Calculated properties

r²SCAN predicts that MoW2N6 in C222 has a mean distance from Mo to its 4 nearest neighbours of 1.835 Å. GGA-PBEsol predicts that LaMoO4 in C2/c, No. 15 has a mean distance from Mo to its 4 nearest neighbours of 1.874 Å.